Simulation summary

- MnGe₂SeTe₂ (Immm): PET-OMat-S (machine-learned potential) (remark: not the ground state) lowest zone-center optical phonon frequency (negative if imaginary) -94.27 cm-1
- PdRh₄Sc₅ (P4/mmm): MACE-MPA-0 (machine-learned potential) lowest zone-center optical phonon frequency (negative if imaginary) 52.37 cm-1
- ZnBr₃ (C2): GGA-PBEsol lowest zone-center optical phonon frequency (negative if imaginary) 30.52 cm-1, mean high-frequency relative permittivity 3.861, directionally averaged long-wavelength refractive index 1.965
- C₅H₄N₂O₂ (P2₁/m): rVV10 lowest zone-center optical phonon frequency (negative if imaginary) 41.99 cm-1
- TiTa₂Ge (Cmcm): HSE lowest zone-center optical phonon frequency (negative if imaginary) -32.34 cm-1
- Mn4Pd3Ni (I4/mmm): GGA-PBEsol lowest zone-center optical phonon frequency (negative if imaginary) 117.0 cm-1
- Ni₂Fe₇ (P3̄m1): EAM (force field) lowest zone-center optical phonon frequency (negative if imaginary) 116.8 cm-1
- Ga₆Co₆Mn (Immm): PET-OMat-S (machine-learned potential) lowest zone-center optical phonon frequency (negative if imaginary) 42.52 cm-1
- NbRb₃SeTe₃ (R3m): optB88-vdW lowest zone-center optical phonon frequency (negative if imaginary) 39.39 cm-1
- TiSSe, isolated sheet: SevenNet-l3i5 (machine-learned potential) lowest zone-center optical phonon frequency (negative if imaginary) 112.2 cm-1
- CuCo₄Sc₅ (P4/mmm): SevenNet-0 (machine-learned potential) lowest zone-center optical phonon frequency (negative if imaginary) 51.08 cm-1
- Au₃Ag₅ (Amm2): PET-OMat-S (machine-learned potential) lowest zone-center optical phonon frequency (negative if imaginary) 51.61 cm-1
- Ba₃N (Cmme): GGA-PBEsol lowest zone-center optical phonon frequency (negative if imaginary) -40.69 cm-1
- AlGaCuNi (F4̄3m): HSEsol+SOC lowest zone-center optical phonon frequency (negative if imaginary) 138.6 cm-1
- C₇H₁₀NO₅P (P1̄): rVV10 lowest zone-center optical phonon frequency (negative if imaginary) 43.58 cm-1
- Ti₂FeSi₂ (P4/mbm): PET-OMat-S (machine-learned potential) lowest zone-center optical phonon frequency (negative if imaginary) 105.5 cm-1
- ordered Sc₂In₀.₅Ga₀.₅N (P6̄m2): MACE-MPA-0 (machine-learned potential) lowest zone-center optical phonon frequency (negative if imaginary) 56.98 cm-1
- CsMg2Cd2As3 (P4mm): PET-MAD-S 1.6+D3(BJ) (machine-learned potential) lowest zone-center optical phonon frequency (negative if imaginary) 46.77 cm-1
- BiInLi₂Cl₆ (R3̄): MACE-MPA-0 (machine-learned potential) lowest zone-center optical phonon frequency (negative if imaginary) 17.32 cm-1
- Ni₃CaSi₂ (P6/mmm): PET-OMat-S (machine-learned potential) lowest zone-center optical phonon frequency (negative if imaginary) 96.86 cm-1
- GaLi₂Ba (R3̄m): PET-OMAD-S (machine-learned potential) lowest zone-center optical phonon frequency (negative if imaginary) 57.97 cm-1
- Ir2B3 (P63/mmc): GGA-PBEsol lowest zone-center optical phonon frequency (negative if imaginary) 75.92 cm-1
- InCoFeHf (F4̄3m): r²SCAN lowest zone-center optical phonon frequency (negative if imaginary) 174.1 cm-1
- Ni₅Nb (F4̄3m): MACE-MPA-0 (machine-learned potential) lowest zone-center optical phonon frequency (negative if imaginary) 78.29 cm-1